Relaxed structures from a DFT study of interstitial Hf at the perfect 60° dislocation in Si (Fd-3m)

They can include metastable forms and reference structures, such as a clean host or a free molecule. Learned potentials proposed many of the starting structures, and made any amorphous part.

The defect in the dipole's cell (HfSi576, charge +1, net moment 1 μB), relaxed in r2SCAN:
577
Lattice="18.2425 -18.9558 -1.0481 21.6862 18.9558 0.6063 0 0 15.3992" pbc="T T T"
Si 23.815 -0.401 -0.208
Si 17.632 -2.764 -0.06
Si 19.82 -16.201 0.016
Si 22.107 -15.402 0.028
Si 15.482 -3.601 0.01
Si 22.115 -3.557 -0.033
Si 24.327 -2.734 -0.009
Si 15.458 -15.439 0.084
Si 15.629 -13.087 0.144
Si 22.273 -13.035 0.076
Si 17.837 -12.253 0.096
Si 24.548 -12.273 0.116
Si 17.89 -9.893 0.112
Si 24.595 -9.878 0.113
Si 20.102 -9.086 0.087
Si 13.501 -6.839 0.149
Si 20.054 -6.722 0.055
Si 26.843 -6.655 0.128
Si 15.644 -5.955 0.091
Si 22.267 -5.924 0.053
Si 29.095 -3.314 0.141
Si 11.304 -3.18 0.146
Si 13.539 -9.159 0.18
Si 26.851 -9.08 0.171
Si 29.094 -5.767 0.194
Si 11.338 -9.894 0.345
Si 10.896 -0.932 0.333
Si 31.517 -2.641 0.376
Si 9.133 -6.14 0.485
Si 38.799 -0.426 0.523
Si 6.917 -6.777 0.605
Si 9.149 -3.855 0.591
Si 32.071 -0.309 0.576
Si 34.401 0.4 0.581
Si 4.993 -2.745 0.759
Si 34.916 2.725 0.753
Si 28.872 0.902 0.857
Si 30.812 3.785 0.892
Si 33.022 6.751 0.886
Si 5.437 -0.41 0.975
Si 7.712 0.309 1.043
Si 1.148 0.413 0.98
Si 30.809 6.087 0.995
Si 8.4 2.618 1.137
Si 28.6 9.873 1.136
Si 28.615 3.201 1.239
Si 10.842 3.287 1.343
Si 10.842 5.74 1.298
Si 26.428 6.835 1.311
Si 13.09 9.056 1.316
Si 26.399 9.154 1.299
Si 24.303 13.072 1.349
Si 24.429 3.635 1.394
Si 17.675 5.911 1.425
Si 24.28 5.975 1.357
Si 13.095 6.63 1.359
Si 19.884 6.713 1.418
Si 19.836 9.075 1.396
Si 15.345 9.858 1.375
Si 22.045 9.884 1.366
Si 22.097 12.242 1.395
Si 15.395 12.253 1.379
Si 17.668 13.018 1.417
Si 24.46 15.422 1.422
Si 15.621 2.722 1.49
Si 22.299 2.757 1.517
Si 17.828 3.546 1.503
Si 17.836 15.386 1.471
Si 20.121 16.187 1.481
Si 13.978 -0.46 1.674
Si 20.541 -0.411 1.716
Si 27.024 -0.374 1.656
Si 16.116 0.386 1.659
Si 22.718 0.416 1.712
Si 18.764 -3.568 1.882
Si 25.555 -3.505 1.95
Si 14.381 -2.81 1.929
Si 20.95 -2.758 1.87
Si 16.518 -16.239 1.977
Si 18.755 -15.399 1.952
Si 18.929 -13.039 2.008
Si 21.168 -12.238 2.002
Si 21.222 -9.871 2.011
Si 16.795 -9.101 2.042
Si 23.46 -9.082 2.027
Si 16.741 -6.747 2.016
Si 23.425 -6.701 1.991
Si 18.927 -5.929 1.971
Si 25.662 -5.893 2.035
Si 12.368 -3.908 2.05
Si 27.801 -2.626 2.012
Si 14.569 -12.271 2.078
Si 14.609 -9.932 2.102
Si 27.977 -9.925 2.114
Si 30.237 -6.627 2.141
Si 12.44 -6.191 2.126
Si 10.242 -9.162 2.307
Si 32.525 -5.885 2.253
Si 32.651 -3.499 2.295
Si 10.234 -6.861 2.369
Si 34.996 -2.764 2.357
Si 35.504 -0.433 2.452
Si 37.772 0.379 2.461
Si 31.058 0.616 2.542
Si 5.868 -5.961 2.553
Si 8.129 -2.951 2.551
Si 5.942 -3.634 2.652
Si 33.926 3.592 2.702
Si 10.849 -0.9 2.778
Si 31.717 2.867 2.792
Si 34.047 5.926 2.788
Si 2.19 -0.396 2.906
Si 4.479 0.406 2.943
Si 8.571 -0.669 2.963
Si 4.952 2.743 3
Si 29.743 6.834 2.964
Si 29.702 9.138 3.031
Si 7.299 3.464 3.064
Si 7.42 5.855 3.097
Si 27.565 6.108 3.222
Si 9.71 6.595 3.2
Si 11.966 9.896 3.223
Si 25.306 9.943 3.219
Si 12.149 2.621 3.322
Si 25.505 2.841 3.324
Si 27.607 3.786 3.287
Si 14.286 5.874 3.304
Si 21.001 5.922 3.348
Si 16.519 6.69 3.339
Si 23.181 6.74 3.294
Si 16.483 9.07 3.308
Si 23.133 9.093 3.284
Si 18.72 9.86 3.322
Si 18.775 12.228 3.339
Si 25.346 12.268 3.259
Si 21.014 13.032 3.332
Hf 28.556 1.233 3.391
Si 18.987 2.748 3.448
Si 14.395 3.491 3.38
Si 21.166 3.564 3.424
Si 21.192 15.392 3.395
Si 23.435 16.223 3.376
Si 12.693 0.303 3.503
Si 17.223 -0.426 3.626
Si 19.385 0.402 3.612
Si 25.976 0.527 3.579
Si 23.861 -0.418 3.686
Si 22.119 -3.552 3.82
Si 17.64 -2.768 3.796
Si 24.345 -2.752 3.849
Si 19.82 -16.196 3.867
Si 15.476 -15.428 3.914
Si 22.103 -15.395 3.877
Si 22.273 -13.029 3.925
Si 17.845 -12.249 3.942
Si 20.106 -9.083 3.934
Si 20.056 -6.718 3.901
Si 15.645 -5.958 3.946
Si 22.271 -5.921 3.902
Si 15.493 -3.603 3.854
Si 11.225 -3 3.859
Si 15.636 -13.076 3.981
Si 24.547 -12.267 3.963
Si 17.893 -9.889 3.96
Si 24.597 -9.874 3.96
Si 26.855 -9.08 4.021
Si 26.854 -6.655 3.978
Si 29.109 -5.772 4.04
Si 29.124 -3.319 3.989
Si 13.547 -9.183 4.059
Si 13.516 -6.873 4.054
Si 11.339 -9.902 4.202
Si 31.56 -2.643 4.222
Si 9.14 -6.097 4.322
Si 32.244 -0.334 4.315
Si 6.926 -6.754 4.445
Si 9.139 -3.798 4.415
Si 38.804 -0.429 4.379
Si 34.52 0.391 4.4
Si 5.018 -2.746 4.625
Si 34.941 2.732 4.582
Si 33.022 6.745 4.746
Si 1.133 0.419 4.825
Si 30.796 3.804 4.769
Si 5.537 -0.422 4.864
Si 30.803 6.103 4.869
Si 7.881 0.288 4.98
Si 8.433 2.624 4.997
Si 28.603 9.892 4.981
Si 26.418 6.863 5.125
Si 26.396 9.177 5.118
Si 10.857 3.295 5.201
Si 10.848 5.744 5.152
Si 24.288 5.954 5.211
Si 13.099 6.632 5.21
Si 13.092 9.056 5.168
Si 19.835 9.074 5.247
Si 15.346 9.856 5.227
Si 22.045 9.883 5.219
Si 15.398 12.248 5.233
Si 22.098 12.244 5.247
Si 24.308 13.071 5.209
Si 15.609 2.722 5.337
Si 24.437 3.601 5.28
Si 17.67 5.908 5.277
Si 19.881 6.71 5.272
Si 17.669 13.015 5.269
Si 17.841 15.38 5.324
Si 24.475 15.424 5.285
Si 20.121 16.186 5.331
Si 22.292 2.756 5.356
Si 28.713 3.034 5.383
Si 17.822 3.541 5.354
Si 13.844 -0.505 5.497
Si 16.01 0.375 5.494
Si 20.534 -0.417 5.553
Si 27.355 -0.362 5.57
Si 22.69 0.416 5.554
Si 18.765 -3.573 5.735
Si 20.947 -2.761 5.72
Si 16.513 -16.231 5.827
Si 18.754 -15.399 5.806
Si 23.428 -6.702 5.84
Si 18.935 -5.931 5.822
Si 12.296 -3.739 5.813
Si 25.57 -3.509 5.806
Si 14.383 -2.812 5.766
Si 18.929 -13.039 5.86
Si 14.6 -12.274 5.931
Si 21.169 -12.239 5.854
Si 21.222 -9.87 5.861
Si 16.805 -9.095 5.892
Si 23.462 -9.083 5.877
Si 16.75 -6.741 5.867
Si 12.391 -6.064 5.942
Si 25.668 -5.893 5.882
Si 27.84 -2.67 5.871
Si 14.633 -9.949 5.961
Si 27.979 -9.923 5.965
Si 30.241 -6.628 5.994
Si 10.243 -9.143 6.15
Si 32.529 -5.887 6.107
Si 10.224 -6.84 6.209
Si 32.665 -3.5 6.15
Si 35.006 -2.765 6.212
Si 35.53 -0.437 6.316
Si 37.792 0.383 6.326
Si 31.452 0.647 6.266
Si 5.884 -5.955 6.408
Si 8.189 -2.951 6.424
Si 29.167 0.867 6.409
Si 5.984 -3.625 6.516
Si 34.002 3.628 6.542
Si 31.808 2.945 6.64
Si 34.078 5.953 6.64
Si 2.169 -0.391 6.738
Si 4.439 0.417 6.753
Si 4.951 2.748 6.842
Si 29.711 6.858 6.819
Si 8.769 -0.726 6.922
Si 7.299 3.478 6.905
Si 7.419 5.864 6.942
Si 29.701 9.157 6.878
Si 27.505 6.184 7.045
Si 9.71 6.6 7.049
Si 23.192 6.737 7.146
Si 23.14 9.091 7.133
Si 11.968 9.896 7.076
Si 25.322 9.921 7.074
Si 25.363 12.257 7.112
Si 12.151 2.59 7.181
Si 25.528 2.774 7.196
Si 14.391 3.481 7.233
Si 27.517 3.899 7.16
Si 14.282 5.866 7.157
Si 21.009 5.919 7.198
Si 16.515 6.685 7.19
Si 16.481 9.064 7.159
Si 18.717 9.857 7.173
Si 18.773 12.225 7.191
Si 21.01 13.03 7.181
Si 21.185 15.389 7.245
Si 23.421 16.228 7.219
Si 18.991 2.747 7.296
Si 21.174 3.559 7.276
Si 17.213 -0.422 7.443
Si 12.754 0.277 7.426
Si 19.386 0.399 7.446
Si 26.003 0.434 7.385
Si 23.851 -0.407 7.482
Si 17.63 -2.762 7.639
Si 19.825 -16.199 7.72
Si 22.11 -15.402 7.729
Si 15.48 -3.598 7.709
Si 22.114 -3.561 7.664
Si 24.326 -2.744 7.683
Si 15.48 -15.43 7.775
Si 15.639 -13.08 7.842
Si 22.275 -13.034 7.777
Si 24.549 -12.272 7.816
Si 17.845 -12.249 7.795
Si 17.893 -9.89 7.811
Si 24.597 -9.878 7.812
Si 20.105 -9.085 7.786
Si 13.503 -6.832 7.848
Si 20.055 -6.722 7.753
Si 26.853 -6.657 7.829
Si 15.645 -5.951 7.79
Si 22.268 -5.926 7.75
Si 11.303 -3.179 7.845
Si 13.544 -9.15 7.879
Si 26.855 -9.081 7.872
Si 29.111 -5.783 7.899
Si 29.124 -3.337 7.851
Si 11.344 -9.877 8.046
Si 10.893 -0.931 8.033
Si 31.553 -2.645 8.068
Si 9.132 -6.14 8.184
Si 38.822 -0.429 8.245
Si 32.245 -0.333 8.203
Si 6.916 -6.777 8.304
Si 9.147 -3.855 8.29
Si 34.521 0.393 8.252
Si 34.945 2.732 8.439
Si 4.992 -2.746 8.46
Si 30.799 3.85 8.595
Si 33.03 6.773 8.586
Si 5.432 -0.41 8.677
Si 7.708 0.309 8.744
Si 1.162 0.412 8.693
Si 30.814 6.135 8.703
Si 8.399 2.618 8.838
Si 28.597 9.874 8.839
Si 29.054 0.904 8.868
Si 28.647 3.156 9.013
Si 10.841 3.285 9.043
Si 10.842 5.739 8.998
Si 26.425 6.836 9.012
Si 13.09 9.052 9.019
Si 26.394 9.152 8.993
Si 24.302 13.074 9.047
Si 24.44 3.578 9.124
Si 17.674 5.912 9.125
Si 24.291 5.935 9.063
Si 13.095 6.628 9.06
Si 19.884 6.713 9.118
Si 19.835 9.076 9.096
Si 15.346 9.853 9.079
Si 22.045 9.886 9.064
Si 15.399 12.245 9.085
Si 22.096 12.244 9.094
Si 17.671 13.014 9.122
Si 24.458 15.424 9.123
Si 15.62 2.723 9.189
Si 22.294 2.745 9.215
Si 17.827 3.546 9.201
Si 17.845 15.38 9.181
Si 20.127 16.187 9.187
Si 13.975 -0.46 9.375
Si 20.544 -0.417 9.404
Si 27.175 -0.323 9.368
Si 16.112 0.386 9.36
Si 22.723 0.405 9.396
Si 18.76 -3.57 9.579
Si 25.549 -3.507 9.642
Si 14.38 -2.809 9.629
Si 20.945 -2.763 9.565
Si 16.518 -16.238 9.68
Si 18.755 -15.399 9.654
Si 18.929 -13.039 9.709
Si 21.169 -12.239 9.702
Si 21.221 -9.871 9.711
Si 16.799 -9.098 9.741
Si 23.46 -9.083 9.726
Si 16.742 -6.745 9.715
Si 23.424 -6.704 9.688
Si 18.927 -5.93 9.67
Si 25.659 -5.891 9.727
Si 12.368 -3.907 9.749
Si 27.793 -2.625 9.686
Si 14.579 -12.261 9.775
Si 14.614 -9.925 9.8
Si 27.977 -9.928 9.816
Si 30.238 -6.637 9.847
Si 12.44 -6.189 9.826
Si 10.24 -9.159 10.008
Si 32.525 -5.889 9.955
Si 32.65 -3.502 10
Si 31.169 0.706 10.015
Si 10.234 -6.86 10.07
Si 34.994 -2.766 10.063
Si 35.505 -0.436 10.174
Si 37.773 0.379 10.177
Si 5.868 -5.962 10.254
Si 8.129 -2.952 10.251
Si 5.942 -3.635 10.352
Si 33.956 3.615 10.381
Si 10.848 -0.899 10.479
Si 31.749 2.938 10.464
Si 34.059 5.945 10.481
Si 2.192 -0.397 10.62
Si 4.48 0.405 10.65
Si 8.571 -0.67 10.664
Si 4.951 2.743 10.703
Si 29.716 6.837 10.671
Si 29.7 9.139 10.734
Si 7.299 3.463 10.766
Si 7.42 5.854 10.798
Si 27.541 6.079 10.911
Si 9.709 6.594 10.901
Si 11.967 9.89 10.928
Si 25.305 9.945 10.914
Si 12.149 2.621 11.022
Si 27.614 3.761 11.006
Si 14.286 5.873 11.005
Si 21.003 5.92 11.045
Si 16.52 6.688 11.041
Si 23.183 6.738 10.985
Si 16.484 9.067 11.012
Si 23.134 9.091 10.978
Si 18.721 9.859 11.024
Si 18.776 12.227 11.044
Si 25.346 12.269 10.956
Si 21.015 13.033 11.033
Si 18.985 2.745 11.146
Si 25.545 2.795 11.058
Si 14.396 3.491 11.08
Si 21.163 3.561 11.122
Si 21.193 15.392 11.102
Si 23.436 16.222 11.08
Si 12.692 0.303 11.204
Si 17.226 -0.426 11.322
Si 23.904 -0.398 11.349
Si 19.391 0.4 11.305
Si 26.063 0.478 11.286
Si 22.111 -3.559 11.513
Si 17.641 -2.768 11.495
Si 24.325 -2.743 11.533
Si 19.813 -16.197 11.572
Si 15.464 -15.434 11.612
Si 22.099 -15.396 11.579
Si 22.27 -13.03 11.626
Si 17.84 -12.253 11.642
Si 20.103 -9.087 11.634
Si 20.053 -6.722 11.6
Si 15.646 -5.957 11.645
Si 22.266 -5.926 11.599
Si 15.493 -3.603 11.554
Si 11.225 -3 11.56
Si 15.63 -13.08 11.68
Si 24.545 -12.269 11.663
Si 17.89 -9.892 11.66
Si 24.594 -9.877 11.66
Si 26.85 -9.081 11.72
Si 26.842 -6.656 11.675
Si 29.093 -5.772 11.735
Si 29.085 -3.32 11.677
Si 13.548 -9.182 11.758
Si 13.517 -6.872 11.753
Si 11.342 -9.901 11.9
Si 31.507 -2.651 11.904
Si 9.142 -6.096 12.023
Si 32.056 -0.316 11.96
Si 6.928 -6.755 12.148
Si 9.14 -3.798 12.116
Si 38.786 -0.427 12.099
Si 34.398 0.405 12.06
Si 5.02 -2.746 12.326
Si 34.922 2.73 12.272
Si 33.02 6.747 12.441
Si 1.121 0.419 12.537
Si 30.802 3.797 12.463
Si 5.542 -0.423 12.567
Si 30.805 6.094 12.558
Si 7.885 0.288 12.681
Si 8.434 2.625 12.698
Si 28.604 9.891 12.685
Si 26.415 6.875 12.804
Si 26.393 9.183 12.816
Si 28.685 3.052 12.944
Si 10.858 3.295 12.901
Si 10.848 5.744 12.853
Si 24.286 5.963 12.903
Si 13.099 6.63 12.912
Si 13.092 9.054 12.871
Si 19.836 9.073 12.947
Si 15.346 9.858 12.929
Si 22.045 9.886 12.912
Si 22.1 12.244 12.945
Si 15.395 12.251 12.936
Si 24.31 13.067 12.909
Si 15.61 2.721 13.037
Si 24.424 3.611 12.957
Si 17.673 5.906 12.977
Si 19.884 6.709 12.969
Si 17.667 13.017 12.972
Si 17.833 15.383 13.032
Si 24.478 15.42 12.986
Si 20.115 16.186 13.036
Si 22.287 2.757 13.055
Si 17.824 3.539 13.053
Si 13.848 -0.505 13.197
Si 20.547 -0.415 13.243
Si 16.015 0.374 13.192
Si 22.706 0.417 13.223
Si 27.196 -0.343 13.271
Si 18.766 -3.573 13.435
Si 20.949 -2.761 13.418
Si 16.489 -16.236 13.53
Si 18.738 -15.404 13.507
Si 23.418 -6.708 13.539
Si 18.934 -5.931 13.522
Si 12.297 -3.74 13.513
Si 25.539 -3.512 13.496
Si 14.384 -2.813 13.466
Si 27.785 -2.647 13.548
Si 18.92 -13.044 13.56
Si 14.593 -12.28 13.63
Si 21.162 -12.243 13.554
Si 21.216 -9.874 13.561
Si 16.802 -9.098 13.592
Si 23.456 -9.088 13.577
Si 16.75 -6.743 13.567
Si 12.392 -6.065 13.643
Si 25.654 -5.896 13.58
Si 14.63 -9.953 13.66
Si 27.976 -9.921 13.664
Si 30.23 -6.617 13.691
Si 10.244 -9.146 13.849
Si 32.517 -5.871 13.803
Si 32.631 -3.478 13.847
Si 10.226 -6.842 13.91
Si 34.976 -2.755 13.909
Si 29.032 0.919 13.891
Si 35.405 -0.414 14.011
Si 37.714 0.385 14.021
Si 31.325 0.645 13.976
Si 5.886 -5.955 14.108
Si 8.191 -2.95 14.124
Si 5.987 -3.626 14.216
Si 33.996 3.616 14.243
Si 31.808 2.923 14.32
Si 34.071 5.943 14.334
Si 2.173 -0.393 14.437
Si 4.441 0.417 14.453
Si 4.951 2.748 14.542
Si 29.714 6.844 14.515
Si 8.773 -0.727 14.621
Si 7.299 3.478 14.604
Si 7.419 5.865 14.642
Si 29.707 9.147 14.578
Si 27.498 6.204 14.734
Si 9.709 6.601 14.748
Si 27.521 3.925 14.757
Si 23.187 6.754 14.832
Si 23.137 9.102 14.829
Si 11.964 9.902 14.774
Si 25.324 9.92 14.775
Si 25.365 12.255 14.814
Si 12.152 2.59 14.881
Si 25.519 2.825 14.877
Si 14.393 3.48 14.934
Si 14.283 5.864 14.857
Si 21.01 5.921 14.897
Si 16.516 6.684 14.889
Si 16.481 9.064 14.859
Si 18.718 9.857 14.872
Si 18.774 12.224 14.89
Si 21.011 13.027 14.88
Si 21.186 15.387 14.944
Si 23.422 16.225 14.918
Si 18.992 2.747 14.998
Si 21.173 3.562 14.974
Si 17.223 -0.422 15.142
Si 12.756 0.277 15.125
Si 19.398 0.401 15.141
Si 25.933 0.487 15.089
